DFT results

We ran HSE06 on orthorhombic LaNi$_5$P$_3$ [Cmcm] (relaxed using the r2SCAN functional, a the shortest axis and b the longest) and found that its ballistic conductance per area (across the (111) plane) is 0.455 ×10¹⁵ S/m².
We ran r2SCAN-D4//ωB97X-D3(BJ) on the gas-phase dissociative electron attachment e⁻ + MgCl(OiPr) → Mg(OiPr)⁻ + Cl (remark: not checked against measurements) and found that its thermochemical threshold energy at 0 K is 3.59 eV.
We ran rev-vdW-DF2 on an adlayer of EtCp on Ni(111) (1.32 nm² cell) and found that its work function (3.0 per nm²) is 3.46 eV and its mean Bader charge per adsorbate (3.0 per nm²) is -0.45 e.
When Ni at the Si position in 4H-SiC [P6$_3$mc] (4H polytype, charge -1, spin 3/2, on the hexagonal site of Si, about C3v symmetry, nucleus: C with 4 Si at 1.88 to 1.89 Å, 4.75 Å from the atom with the most spin, mean of 3 alike) is calculated with HSE06, the principal ¹³C hyperfine value (smallest in size) is 2.67 MHz, the principal ¹³C hyperfine value (middle in size) is 2.73 MHz, the principal ¹³C hyperfine value (largest in size) is 4.76 MHz and the core-polarization part of the isotropic ¹³C hyperfine coupling is -0.54 MHz.